Computed values

Co substituting for In in bixbyite indium sesquioxide (charge -1, spin 3/2, on the In site with 6 O at a mean 2.19 Å, about C2 symmetry, nucleus: O with 3 In at 2.11 to 2.19 Å and 1 Co at 2.21 Å, 2.21 Å from the atom with the most spin, mean of 2 alike) was studied in DD-PBE0 on HSE06 geometries, where its ¹⁷O Fermi contact term equals -10.8 MHz, its anisotropic ¹⁷O hyperfine coupling constant b (A∥ = a + 2b) equals -2.16 MHz, its electric quadrupole interaction constant eQV_zz/h of O-17 equals -1.58 MHz and its local spin population from Voronoi analysis equals 0.034 electrons.

Within r2SCAN ΔSCF on r2SCAN+rVV10 geometries, a Si atom (in C10H28GeO2SbSi2; bonded to 3 C and Sb; one of 2 alike) of the adsorbed product of the step O-Ge(OEt)3* + Sb(SiMe3)3 → O-Ge(OEt)2(Sb(SiMe3)2)* + SiMe3(OEt) (earlier: Ge(OEt)4 binds at O-H and loses OEt as EtOH) on α-cristobalite SiO2(101) with 4.9 single silanols per nm² (coverage 0.61 per nm²) (remark: its lab check passed, but had no case like this; the product may have lower forms; less sure, as electrons probably drifted into a level that the hole pulls down) is found to have a binding energy E_b of the silicon 2p3/2 level with respect to the vacuum level of the surface without adsorbates (calibrated to one measured line) of 105.85 eV, a Si 2p3/2 binding energy shift relative to the substrate peak of -2.80 eV and a Si 2p3/2 core-level shift from the substrate line (final-state part only) of -1.14 eV.

tin-doped ZrO2, monoclinic P21/c polymorph, 6.25% cation-site doping (polar-phase (001) in-plane lattice, ε_∥ = +2%, this phase in its lowest-energy epitaxial orientation, single quasirandom Zr30Sn2O64 supercell) was studied in r2SCAN+rVV10, where its ρ equals 5.882 g/cm3 and its effective polar vibrational mode frequency equals 345 cm-1.

phosphorus on Sc sites in the Al3Sc(111) / Ta-terminated WC-type TaN(0001) coincidence interface (ground-state solute site, one solute per 0.87 nm² of interface, lattice-matched at 1:4 surface cells with a 0° twist, TaN strained by -1.6% and -1.6%) was studied in DFT-r2SCAN (remark: an idealized interface, with no sites tried inside the TaN), where its minimum P-Ta distance from the solute equals 2.56 Å, its minimum P-Al distance from the solute equals 2.87 Å, its minimum P-N distance from the solute equals 3.39 Å and its Voronoi cell volume of the P solute equals 16.3 Å3.